rigid-ion Morse (force field) gives tetragonal Zn₃SiO₅ (P4/nmm) (+0.5% isotropic strain within the (001) plane) an energy relative to the unstrained cell of 0.323 meV/atom and a mean in-plane stress, positive in tension of 0.992 GPa.
PET-OMAD-S (machine-learned potential) gives monoclinic CuZr (Cm) (+3% isotropic strain within the (010) plane) an energy relative to the unstrained cell of 11.76 meV/atom and a mean in-plane stress, positive in tension of 3.706 GPa.
GGA-PBEsol predicts that orthorhombic ZrNb₃Si₂Ge₂ (Pmm2) (+0.8% isotropic strain within the (001) plane) (remark: doubtful) has an energy relative to the unstrained cell of 2.199 meV/atom.
LDA gives cubic LiHgP (F-43m) (+2% isotropic strain within the (111) plane) an energy relative to the unstrained cell of 5.767 meV/atom and a mean in-plane stress, positive in tension of 2.533 GPa.
GGA-PBE gives trigonal ordered HgS₀.₅Se₀.₅ (P3m1) (-2.4% isotropic strain within the (0001) plane) an energy relative to the unstrained cell of 8.316 meV/atom and a mean in-plane stress, positive in tension of -1.940 GPa.
PET-OMAD-S (machine-learned potential) gives orthorhombic IrPtSi₂ (Pmn2₁) (uniaxially strained by +1% along [100], zero transverse strain) an energy relative to the unstrained cell of 1.146 meV/atom and a uniaxial stress, positive in tension of 2.530 GPa.
SevenNet-l3i5 (machine-learned potential) predicts that rhombohedral InFe₃O₆ (R3) (-1% isotropic strain within the (0001) plane) has an energy relative to the unstrained cell of 2.175 meV/atom and a mean in-plane stress, positive in tension of -3.128 GPa.
CHGNet 0.3.0 (machine-learned potential) gives monoclinic NaLiMn₃O₆ (C2) (uniaxially strained by +3% along [100], zero transverse strain) an energy relative to the unstrained cell of 4.417 meV/atom and a uniaxial stress, positive in tension of 4.120 GPa.